Within DFT-HSE06, AgScS<sub>2</sub> (I-42d, tetragonal) (remark: doubtful) is found to have a m<sub>h</sub>* (harmonic average over directions) of 1.462 mₑ.
chalcopyrite MgGeAs<sub>2</sub> was studied in DFT-r2SCAN, where its m<sub>h</sub>* (harmonic average over directions) equals 0.196 mₑ.